DFT results

Q: What does PBE give for Sn5Mg2GeO8 (Pm, No. 6) (remark: doubtful: it includes the strain energy of another functional's geometry)?
A: The mixing energy relative to MgSn3O4 and MgGe3O4 in the P21/m structure is 5.392 meV/atom.